DFT (r2SCAN) run on CuHfNS (11-20) [R-3m], 9.0 Å thin film finished: ionization energy = 5.17 eV